crystal & case & functional & remark & core-level B 1s binding energy (from the vacuum level of the adsorbate-free surface, calibrated to one measured line) [eV] \\
\hline
Ge(100)-(2×1) slab with one OH at the same end of every dimer in a row and one H at the opposite end & B atom (in BCl2; bonded to 2 Cl, and to O of the surface) of reacted BCl3 (split into BCl2HO (with OH from the slab, with no bond to the surface) and Cl (on Ge)), coverage 0.78 per nm² & HSE06 ΔSCF on r2SCAN+rVV10 geometries & its lab check passed, but had no case like this; other products may be lower; less sure, as electrons probably drifted into a level that the hole pulls down & 197.45 \\